With r2SCAN meta-GGA, we obtain for Nb<sub>2</sub>NiPt in C2/m, No. 12 a density ρ of 11.97 g/cm^3, a mean NN distance of 2.712 angstrom, a length of lattice vector a of 9.087 angstrom, a lattice parameter b of 5.446 angstrom, a c-axis lattice parameter of 6.674 angstrom and a conventional-cell β of 132.4 degrees.

With HSE06 hybrid DFT, we obtain for CuGaSe2 in I-42m a density ρ of 4.907 g/cm^3, a mean NN distance of 2.310 angstrom, a length of lattice vector a of 5.551 angstrom and an average distance d<sub>avg</sub> from Ga to the 4 nearest atoms of 2.468 angstrom. Measurements on CuGaSe2 (chalcopyrite, I-42d) find a density of 5.57 g/cm³ (X-ray density, X-ray diffraction).

With r2SCAN meta-GGA, we obtain for Hf<sub>4</sub>Mn<sub>2</sub>Ir<sub>4</sub>NiPtAl<sub>4</sub> in I-42m, No. 121 a density ρ of 13.51 g/cm^3, a mean NN distance of 2.669 angstrom, a length of lattice vector a of 6.184 angstrom, a c-axis lattice parameter of 12.56 angstrom, an average distance d<sub>avg</sub> from Ni to the 8 nearest atoms of 2.693 angstrom and an average distance d<sub>avg</sub> from Pt to the 8 nearest atoms of 2.749 angstrom.

Calculations on NbV<sub>2</sub>Mo<sub>3</sub>Si<sub>2</sub> in C2, No. 5 with r2SCAN meta-GGA yield a density ρ of 7.834 g/cm^3, a mean NN distance of 2.480 angstrom, an average distance d<sub>avg</sub> from V to the 14 nearest atoms of 2.817 angstrom and an average distance d<sub>avg</sub> from Nb to the 14 nearest atoms of 2.821 angstrom.

Calculations on ordered AgAlS<sub>0.5</sub>Te<sub>1.5</sub> in C2, No. 5 with r2SCAN meta-GGA yield a density ρ of 5.071 g/cm^3, a mean NN distance of 2.486 angstrom, a length of lattice vector a of 12.99 angstrom, a lattice parameter b of 6.276 angstrom, a c-axis lattice parameter of 6.152 angstrom and a conventional-cell β of 116.7 degrees.

Calculations on Cs2HfCl5I in I4mm with r2SCAN meta-GGA yield a density ρ of 3.967 g/cm^3, a mean NN distance of 2.788 angstrom, a length of lattice vector a of 7.713 angstrom, a c-axis lattice parameter of 10.53 angstrom and a mean nearest-neighbour distance of Cl of 2.443 angstrom.

Calculations on SrMg<sub>2</sub>V<sub>2</sub>O<sub>8</sub> in R3m, No. 160 with HSE06 hybrid DFT yield a density ρ of 3.756 g/cm^3, a mean NN distance of 1.798 angstrom, a length of lattice vector a of 5.638 angstrom, a c-axis lattice parameter of 17.64 angstrom, an average distance d<sub>avg</sub> from Sr to the 6 nearest atoms of 2.525 angstrom and an average distance d<sub>avg</sub> from Mg to the 6 nearest atoms of 2.368 angstrom.

With r2SCAN meta-GGA, we obtain for Ta<sub>4</sub>Mn<sub>5</sub>NbNi<sub>2</sub> in C2/m, No. 12 a density ρ of 12.43 g/cm^3, a mean NN distance of 2.499 angstrom, a length of lattice vector a of 8.218 angstrom, a lattice parameter b of 4.779 angstrom, a c-axis lattice parameter of 8.652 angstrom and a conventional-cell β of 108.1 degrees.

Calculations on Ta5Ru7 in P-3m1 with r2SCAN meta-GGA yield a density ρ of 14.19 g/cm^3, a mean NN distance of 2.634 angstrom, a length of lattice vector a of 5.189 angstrom, a c-axis lattice parameter of 8.092 angstrom and an average distance d<sub>avg</sub> from Ta to the 6 nearest atoms of 2.878 angstrom.

Calculations on FeCoNi2 in Pm with r2SCAN meta-GGA yield a density ρ of 8.803 g/cm^3, a mean NN distance of 2.443 angstrom, a length of lattice vector a of 5.169 angstrom, a lattice parameter b of 3.276 angstrom, a c-axis lattice parameter of 8.175 angstrom and a conventional-cell β of 108.4 degrees.

Calculations on Sc<sub>8</sub>Ir<sub>4</sub>ZnIn in C2/m, No. 12 with r2SCAN meta-GGA yield a density ρ of 7.937 g/cm^3, a mean NN distance of 2.728 angstrom, a length of lattice vector a of 14.96 angstrom, a lattice parameter b of 4.628 angstrom, a c-axis lattice parameter of 8.040 angstrom and a conventional-cell β of 100.3 degrees.

With r2SCAN meta-GGA, we obtain for Cs<sub>2</sub>CdPbO<sub>4</sub> in P2/m, No. 10 a density ρ of 7.426 g/cm^3, a mean NN distance of 2.440 angstrom, a length of lattice vector a of 6.092 angstrom, a lattice parameter b of 3.547 angstrom, a c-axis lattice parameter of 7.024 angstrom and a conventional-cell β of 106.9 degrees.

With r2SCAN meta-GGA, we obtain for ordered Ba<sub>0.5</sub>Sr<sub>0.5</sub>GeN<sub>2</sub> in I-4, No. 82 a density ρ of 5.842 g/cm^3, a mean NN distance of 2.080 angstrom, a length of lattice vector a of 5.740 angstrom, a c-axis lattice parameter of 7.355 angstrom and an average distance d<sub>avg</sub> from Ge to the 4 nearest atoms of 1.882 angstrom.

Calculations on CoIrSb<sub>2</sub>O<sub>8</sub> in P-1, No. 2 with r2SCAN meta-GGA yield a density ρ of 7.719 g/cm^3, a mean NN distance of 1.919 angstrom, a length of lattice vector a of 4.556 angstrom, a lattice parameter b of 5.288 angstrom, a c-axis lattice parameter of 5.971 angstrom and an average distance d<sub>avg</sub> from Ir to the 6 nearest atoms of 1.960 angstrom.

Calculations on Ag<sub>3</sub>TeSe<sub>3</sub>F in R3m, No. 160 with r2SCAN meta-GGA yield a density ρ of 5.493 g/cm^3, a mean NN distance of 2.429 angstrom, a length of lattice vector a of 7.919 angstrom, a c-axis lattice parameter of 11.81 angstrom and an average distance d<sub>avg</sub> from Se to the 4 nearest atoms of 2.602 angstrom.

With DFT (PBEsol), we obtain for ordered Mg<sub>0.25</sub>Cd<sub>0.25</sub>Zn<sub>0.5</sub>Se<sub>0.5</sub>S<sub>0.5</sub> in Cm, No. 8 a density ρ of 4.415 g/cm^3, a mean NN distance of 2.403 angstrom, a length of lattice vector a of 26.49 angstrom, a lattice parameter b of 4.015 angstrom, a c-axis lattice parameter of 6.952 angstrom and a conventional-cell β of 94.99 degrees.